Computed values

With RPBE, we obtain for the (10-12) surface plane of SmAuGe (P6₃mc, hexagonal) an adsorption energy of atomic hydrogen at the GGA-RPBE level of -0.50 eV. With r²SCAN, we obtain for CaAg₂Bi₂ (P4/nmm, tetragonal) a theoretical density of 8.13 g cm⁻³, an E_hull (compound itself excluded from the hull) of 121 meV per atom, an E_coh of 2.75 eV/atom and a total density of states (TDOS) at E_F of 0.23 per eV per atom. With r²SCAN, we obtain for Y₁₅AuSi₁₆ (Cmm2, orthorhombic) a theoretical density of 4.77 g cm⁻³, an E_hull (compound itself excluded from the hull) of 69 meV per atom, an E_coh of 5.20 eV/atom and a total density of states (TDOS) at E_F of 0.56 per eV per atom. With r2SCAN+rVV10, we obtain for Na₃HoI₆ (C2, monoclinic) a shear modulus G of 8 GPa and a Young's modulus of elasticity of 20 GPa. With r2SCAN+rVV10, we obtain for HgSnS (P21/m) a magnetization M of 0.00 μ_B/atom. Calculations on the (110) surface plane of cubic BAs with r²SCAN yield a specific surface energy of 1.60 J m⁻². With the study of a defect (r2SCAN, along one configuration coordinate), we obtain for Pb_Bi in Bi₂MoO₆ (Aea2, orthorhombic) a defect electron-phonon coupling strength (Huang-Rhys S) of 16.4 and a room-temperature spectral width of the acceptor emission of 0.591 eV. Calculations on SrMg₂As₂ (P-3m1, trigonal) with HSE06 yield a calculated smallest direct gap of 2.32 eV and a calculated band-gap energy (incl. SOC) of 1.85 eV. Calculations on Ba7PbNb16O48 (Fmm2) with r2SCANh yield a calculated bandgap of 3.42 eV. Calculations on BiScS₃ (R3c, rhombohedral) with HSE06 with spin-orbit coupling yield a calculated bandgap of 1.61 eV. Calculations on Bi₂TiO₅ (P2₁, monoclinic) (ISPIN = 1) with r²SCAN yield an average volume per atom of 15.9 A^3/atom. Calculations on the (20-21) surface plane of MgAu₂Ga (P6₃/mmc, hexagonal) with r²SCAN yield a specific surface energy of 1.04 J m⁻².